Calculated properties

| compound | symmetry | method | result |
|---|---|---|---|
| CrO<sub>6</sub>RuTl | P312 | DFT-PBEsol | N(E) within ~0.2 eV of E<sub>F</sub> 0.748 states/eV per atom; spin polarisation of the electronic states near the Fermi level 9.02 %; maximum site-projected spin moment 1.336 Bohr magnetons |
| Ca<sub>2</sub>Hf<sub>7</sub>O<sub>16</sub> | R-3 | DFT-r2SCAN | heat of formation -3.86 eV/atom |